First-principles data

C15H14N4O (P2_1, monoclinic) by r²SCAN+rVV10 → per-atom electron population of the occupied C(2p) states 2.7, DOS-weighted average of E − E_VBM over occupied C 2p states -5.34 eV, per-atom electron population of the occupied H(1s) states 0.7, DOS-weighted average of E − E_VBM over occupied H 1s states -6.54 eV, per-atom electron population of the occupied O(2p) states 4.1, DOS-weighted average of E − E_VBM over occupied O 2p states -4.99 eV
H4N6 (Pcca, orthorhombic) by r²SCAN+rVV10 → per-atom electron population of the occupied N(2p) states 3.4, DOS-weighted average of E − E_VBM over occupied N 2p states -3.72 eV, per-atom electron population of the occupied H(1s) states 0.5, DOS-weighted average of E − E_VBM over occupied H 1s states -6.42 eV
Bi2SbSr4 (I-42d, tetragonal) by r²SCAN+rVV10 → per-atom electron population of the occupied Bi(6s) states 1.8, occupied Bi 6s band center relative to the Fermi level -9.70 eV, per-atom electron population of the occupied Bi(6p) states 4.7, occupied Bi 6p band center relative to the Fermi level -1.03 eV, per-atom electron population of the occupied Sb(5s) states 1.8, occupied Sb 5s band center relative to the Fermi level -8.02 eV
Ga4Ir5Zn (P4/mmm, tetragonal) by DFT-r2SCAN → per-atom electron population of the occupied Ir(5d) states 8.2, occupied Ir 5d band center relative to the Fermi level -3.40 eV, per-atom electron population of the occupied Zn(3d) states 10, occupied Zn 3d band center relative to the Fermi level -7.35 eV, per-atom electron population of the occupied Ga(4s) states 1.0, occupied Ga 4s band center relative to the Fermi level -8.63 eV
AgSe6Ti3 (R-3, rhombohedral) by DFT-r2SCAN → per-atom electron population of the occupied Ag(4d) states 9.8, occupied Ag 4d band center relative to the Fermi level -4.41 eV, per-atom electron population of the occupied Ti(3d) states 2.7, occupied Ti 3d band center relative to the Fermi level -3.12 eV, per-atom electron population of the occupied Se(4p) states 4.6, occupied Se 4p band center relative to the Fermi level -3.48 eV
CoGa4Ni2Y (R-3m, rhombohedral) by DFT-r2SCAN → per-atom electron population of the occupied Y(4d) states 2.1, occupied Y 4d band center relative to the Fermi level -2.20 eV, per-atom electron population of the occupied Co(3d) states 7.9, occupied Co 3d band center relative to the Fermi level -2.22 eV, per-atom electron population of the occupied Ni(3d) states 8.9, occupied Ni 3d band center relative to the Fermi level -2.11 eV
AlCo2Mo (P4/mmm, tetragonal) by DFT-r2SCAN → per-atom electron population of the occupied Co(3d) states 7.8, occupied Co 3d band center relative to the Fermi level -2.54 eV, per-atom electron population of the occupied Mo(4d) states 5.3, occupied Mo 4d band center relative to the Fermi level -2.97 eV, per-atom electron population of the occupied Al(3p) states 2.5, occupied Al 3p band center relative to the Fermi level -4.38 eV
C12H13ClN2O3 (P2_1, monoclinic) by r²SCAN+rVV10 → per-atom electron population of the occupied N(2p) states 2.8, DOS-weighted average of E − E_VBM over occupied N 2p states -5.41 eV, per-atom electron population of the occupied Cl(3p) states 4.9, DOS-weighted average of E − E_VBM over occupied Cl 3p states -3.89 eV
BiK4Se8Y3 (R-3m, rhombohedral) by r²SCAN+rVV10 → per-atom electron population of the occupied K(3p) states 6.0, DOS-weighted average of E − E_VBM over occupied K 3p states -13.08 eV, per-atom electron population of the occupied Y(4d) states 1.7, per-atom electron population of the occupied Bi(6s) states 2.0, DOS-weighted average of E − E_VBM over occupied Bi 6s states -9.57 eV, per-atom electron population of the occupied Bi(6p) states 2.2
ordered Cs1.5K0.5Te (P-4m2, tetragonal) by r²SCAN+rVV10 → per-atom electron population of the occupied Te(5p) states 5.4, DOS-weighted average of E − E_VBM over occupied Te 5p states -0.39 eV
BeO4RbV (Pna2_1, orthorhombic) by DFT-r2SCAN → per-atom electron population of the occupied Rb(4p) states 6.0, DOS-weighted average of E − E_VBM over occupied Rb 4p states -8.50 eV, per-atom electron population of the occupied V(3d) states 3.0, DOS-weighted average of E − E_VBM over occupied V 3d states -3.00 eV, per-atom electron population of the occupied O(2p) states 4.9, DOS-weighted average of E − E_VBM over occupied O 2p states -1.96 eV
Rb3Pt2O4 (Cmcm) by DFT-r2SCAN → per-atom electron population of the occupied Rb(4p) states 6.0, DOS-weighted average of E − E_VBM over occupied Rb 4p states -11.10 eV, per-atom electron population of the occupied Pt(5d) states 8.2, DOS-weighted average of E − E_VBM over occupied Pt 5d states -2.78 eV, per-atom electron population of the occupied O(2p) states 5.0, DOS-weighted average of E − E_VBM over occupied O 2p states -3.67 eV
HgScPuO6 (P-31c) by DFT-r2SCAN → per-atom electron population of the occupied Hg(5d) states 9.9, DOS-weighted average of E − E_VBM over occupied Hg 5d states -4.80 eV, per-atom electron population of the occupied Sc(3d) states 1.1, DOS-weighted average of E − E_VBM over occupied Sc 3d states -2.51 eV, per-atom electron population of the occupied Pu(6d) states 1.6, DOS-weighted average of E − E_VBM over occupied Pu 6d states -3.59 eV
Ca2Ir7P3Sc (Cm, monoclinic) by DFT-r2SCAN → per-atom electron population of the occupied Sc(3d) states 1.9, occupied Sc 3d band center relative to the Fermi level -2.55 eV, per-atom electron population of the occupied Ir(5d) states 8.0, occupied Ir 5d band center relative to the Fermi level -2.85 eV, per-atom electron population of the occupied P(3p) states 3.7, occupied P 3p band center relative to the Fermi level -5.10 eV
AsLa3Se6 (Cmc2_1, orthorhombic) by r²SCAN+rVV10 → per-atom electron population of the occupied Se(4p) states 4.6, DOS-weighted average of E − E_VBM over occupied Se 4p states -2.01 eV
CaS16Ti8 (P-3m1, trigonal) by r²SCAN+rVV10 → per-atom electron population of the occupied Ti(3d) states 2.7, per-atom electron population of the occupied S(3p) states 4.6, occupied S 3p band center relative to the Fermi level -3.57 eV